HSE predicts that rhombohedral B7As3Sb4 (R3) (under biaxial strain of -1.2% in the (0001) plane) has an electron effective mass of 0.29 m0.